Calculated properties

| compound | symmetry | case | method | remark | result |
|---|---|---|---|---|---|
| SiGe (F-43m) with B on 3.7% of the Si sites (8.7×10²⁰ cm⁻³) | - | ordered alloy, periodic array of neutral dopants, at the undoped r2SCAN lattice, no spin-orbit coupling | TASK on r²SCAN geometries | not checked against measurements | height of the valence-band maximum (VBM) above the Fermi energy 0.365 eV; conduction band minimum relative to the Fermi level 1.447 eV |
| gas-phase metathesis of SnCl4 with SiH3N(CH3)2 to form Sn(N(CH3)2)Cl3 and SiH3Cl | - | - | ωB97M-V//ωB97X-D3(BJ) | - | Eckart tunnelling factor κ at 100 °C for the highest TS 1; Eckart tunnelling factor κ at 200 °C for the highest TS 1; Eckart tunnelling factor κ at 300 °C for the highest TS 1; Eckart tunnelling factor κ at 400 °C for the highest TS 1 |
| the third transition state in the aqueous cleavage of the Si-N bond of Si(NHSiH3)2(NH2)-NHSiH3 (a cluster model of silicon nitride) by F⁻ | - | 3 further explicit waters, etchant at 1 mol/L, associative path; at this point: Si-N breaks | ωB97M-V/SMD//B3LYP-D4 | - | WBI of the Si–N bond to the leaving group 0.16; IAO net charge q(Si) of the central atom 1.80 e; intrinsic atomic orbital (IAO) charge of the departing nitrogen -1.00 e |
| SiMe3Cl adsorbed on chlorinated monoclinic HfO2(-111), with 2.3 terminal Cl and 6.9 bridging Cl per nm² | - | coverage 0.76 per nm², intact | RPBE-D3//r²SCAN+rVV10 | not checked against measurements | E_ads (negative for stable adsorption) -0.40 eV |
| amorphous In-Zn oxide (In:Zn = 1:3) | - | Zn atom (neighbours O at 1.93, 1.98 and 2.00 Å; H at 1.69 Å; nearest metal Zn at 2.79 Å; 1.69 Å from the defect) at an O vacancy holding two H (charge +2; as one H on metal and a hydroxyl; the missing O was bonded to 1 In and 3 Zn; nearest metals Zn at 1.9 Å, Zn at 1.9 Å, In at 2.4 Å, Zn at 2.5 Å and Zn at 3.0 Å) | LAK ΔSCF on r²SCAN geometries | not checked against measurements; a learned potential made the glass; without the cell's charged background, about 0.2 eV higher per unit of positive charge | Zn 2p core-level binding energy shift relative to the Zn average in the defect-free film 0.91 eV |
| H_i near the a-HfO2/a-InGaZn4O7 interface | - | 3.4 Å into the amorphous InGaZn4O7 from interface 1, bonded to 1 O at charge +1, bonded to 2 Zn at charge -1 | HSE06 | one site in one model; a metastable level; a charge may be bound only by the small cell; this method missed its lab check | (0/-1) charge transition level above the a-InGaZn4O7 VBM 1.38 eV; trap depth below the conduction band of amorphous InGaZn4O7, 0/-1 transition 1.09 eV; (0/-1) charge transition level above the a-HfO2 VBM 1.08 eV; trap depth below the conduction band of amorphous HfO2, 0/-1 transition 4.48 eV |
| Al | Fm-3m | cleavage along the (111) plane | r²SCAN | this method missed its lab check; leaves out plastic flow and lattice trapping | minimum Griffith mode-I fracture toughness over crack-front directions 0.487 MPa m^0.5; highest mode-I Griffith critical stress intensity KG among all crack-front directions 0.488 MPa m^0.5 |
| single O-for-Zr substitution 4.6 Å under the terminating Si plane of ZrSi2(021) | - | axes c < a < b, O relaxes off the site | BEEF-vdW on rescaled rev-vdW-DF2 geometries | the same calculation in rev-vdW-DF2 missed its lab check on pure metals | incorporation energy of O in place of Zr (vs. gaseous H2O less H2 for O, crystalline Zr for the removed atom) 4.35 eV |
| Os | P6_3/mmc | (0001) I1 intrinsic stacking fault | RPBE on r²SCAN geometries | not checked against measurements | planar fault energy 379 mJ/m² |
| SiF4 on the (111) surface of iridium | - | - | rev-vdW-DF2 | this method missed its lab check | adsorption energy (negative values indicate binding) -0.22 eV; formation energy relative to HF(g), SiH4(g) and H2(g) -5.37 eV |
| anatase TiO2 supercell of 8 formula units with 1 Y substituting for Ti and 1 Cl for O | - | lowest arrangement found, stress-free, space group P1, the ideal anatase cell's axes a ≤ b | PBEsol | the same calculation in PBEsol on the r2SCAN+rVV10 structure missed its lab check; functionals give different space groups | optical dielectric constant along the a axis 6.06; ε∞ along b 6.04; ε∞ (E ∥ c) 5.84 |
| amorphous MgSiO3 | - | reaction Si-O + H2O → Si-OH + H-O of one molecule with one Si-O bond, at one 1.62 Å bond picked as typical, with the attacked Si bonded to 4 O, and the leaving O to 2 Si at an angle of 122° to the bond | PBE0-D3(BJ) on r²SCAN+rVV10 geometries | barely checked against measurements; a learned potential made the glass; other bonds change too; probably about 0.2 eV too low, to judge by coupled cluster on molecules; the search is unsure in glasses with a metal; the highest of 2 saddles; the attacked bond doesn't fully break | reaction barrier measured from the free molecule and the empty glass 0.90 eV |
| (2×2)-O_hcp/Ru(0001) at θ_O = 0.25 | - | C atom (bonded to 3 H and C; one of 2 alike) of intact adsorbed tricarbonyl(2,3-dimethylbutadiene)ruthenium, coverage 0.99 per nm² | r²SCAN ΔSCF on r²SCAN+rVV10 geometries | not checked against measurements; at best metastable, as a reacted form is lower | initial-state part of the C 1s shift (relative to C bonded to 3 H and C in gaseous Ru(dmbd)(CO)3, after adding the adsorbate-free surface's work function) 0.63 eV |
| pair of neutral Na and Hg atoms in vacuum | - | lowest electronic state found, spin-unrestricted | scalar-relativistic r²SCAN | - | S² expectation value at an internuclear distance of 1.2 Å 0.79; S² expectation value at an internuclear distance of 1.3 Å 0.76; S² expectation value at an internuclear distance of 1.4 Å 0.75; S² expectation value at an internuclear distance of 1.5 Å 0.75; S² expectation value at an internuclear distance of 1.6 Å 0.75; S² expectation value at an internuclear distance of 1.8 Å 0.75 |
| O2 molecule at an interstitial site in amorphous InGaZnO with an In:Ga:Zn ratio of 1:3:6 | - | at a site beside a void where it rests at charge 0 as a triplet O2 molecule, with O bonded to Zn at 2.32 Å, and O bonded to no metal, Fermi level at the conduction band minimum, against O2 gas | HISS | a learned potential made the glass; not checked against measurements, and a related check on crystals missed; without dispersion; one site in one model | E_form, charge state 0 1.00 eV; E_form, charge state -1 -0.71 eV |
| O-terminated TiN(111) (1 ML of O on the sites of the next N layer, with H on one third of the O atoms) | - | C atom (bonded to 3 H and C; one of 3 alike) of intact adsorbed GaEt3, coverage 1.08 per nm² | RPBE ΔSCF on r²SCAN+rVV10 geometries | not checked against measurements; an idealized termination; the hole is probably overscreened in this small cell | C 1s binding energy shift relative to C bonded to 3 H and C in gas-phase triethylgallium, after adding the work function of the adsorbate-free surface -1.87 eV |
| initially clean wurtzite ZnO(10-10) surface after adsorption of 4.5 H atoms per nm² | - | reaction H(g) → H(surface), 1.34 nm² cell | HSE06//r²SCAN+rVV10 | not checked against measurements | mean ΔE_rxn from zero up to this coverage -2.43 eV |
| single Ta adatom on free-standing monolayer h-BN containing a B monovacancy with its 3 edge atoms substituted by O | - | - | HSE06+rVV10 on r²SCAN+rVV10 geometries | the same calculation in r2SCAN+rVV10 missed its lab check | maximum binding energy over all sites, relative to the free atom (positive = bound) 1.96 eV; ETS − E_free atom for penetration through the sheet -0.15 eV; energy relative to an adatom on the pristine sheet at its deepest site -1.28 eV; ΔETS for passing through the sheet (ref. adatom on pristine sheet) 0.53 eV |
| amorphous gallium-zinc oxide (1:5 Ga:Zn) | - | Zn atom (neighbours O at 1.83, 1.90 and 2.03 Å; H at 1.68 Å; nearest metal Zn at 2.71 Å; 1.68 Å from the defect) at interstitial H (charge 0; as H on metal; nearest metals Zn at 1.7 Å, Zn at 1.8 Å, Zn at 3.0 Å, Zn at 3.1 Å and Zn at 3.3 Å) | HSE06 on r²SCAN geometries | a learned potential made the glass; the isotropic part lacks core polarization; this form is never the stable one in HSE06 | isotropic part of the ⁶⁷Zn hyperfine interaction -88.0 MHz; ⁶⁷Zn HFC tensor principal value of least magnitude -71.0 MHz; intermediate-magnitude principal value of the ⁶⁷Zn hyperfine tensor -82.0 MHz; largest-magnitude principal value of the ⁶⁷Zn hyperfine tensor -110 MHz |
| gaseous CrO2F2 | - | name: difluorodioxochromium | ωB97M-V//ωB97X-D3(BJ) | spin-contaminated | cation energy change on optimisation from the neutral molecule's geometry -0.37 eV |
| aqueous [Ga(C3H5NO2S)(H2O)3]⁺ | - | octahedral, singlet, ligand bound by 1 amine N, 1 carboxyl O and 1 thiol S; ligand, in any protonation state: L-cysteinate | ωB97M-V/SMD//B3LYP-D4 with 12 explicit outer waters | - | total IAO charge on the outer water molecules 0.32 e |
| bilayer of α-In2Se3 (fourfold side up) on α-In2Se3 (fourfold side down) in AbBcA CaBbC stacking | - | sites lettered from the bottom, anions in capitals | optB86b-vdW | not checked against measurements | VBM relative to the vacuum level above -5.215 eV; conduction band edge with respect to the vacuum level above the slab -4.678 eV |
| aqueous oxidation of the Si-Si bond of Si(OH)-Si at a corner of a ten-atom cage cut from silicon and capped with H, as on a (111) face (a cluster model of silicon) by HO2⁻ | - | 3 further explicit waters, etchant at 1 mol/L, multistep oxidation | LC-ωPBE-D3(BJ)/SMD//B3LYP-D4 | this method missed its lab check | maximum Gibbs energy rise from the reactants or any minimum to a later transition state at 25 °C 51.0 kJ mol⁻¹; log10 of the pseudo-first-order Eyring rate constant per bond in s⁻¹ at 25 °C and 1 mol/L etchant 3.9 |
| H–Si(100)(2×1) with one Si–H bond per dimer atom | - | surface Si atom (bonded to 3 Si, and to Hf of the adsorbate; level with the adsorbate-free surface's top heavy atom) beside the adsorbed product of the step Si-H* + HfBr4 → Si-HfBr3* + HBr, coverage 0.85 per nm² | PBEsol ΔSCF on r²SCAN+rVV10 geometries | its lab check passed, but had no case like this; the product may have lower forms | Si 2p3/2 BE (vs. E_vac of the adsorbate-free surface, one-point calibration to experiment) 103.80 eV; Si 2p3/2 binding energy shift relative to the substrate peak -0.19 eV |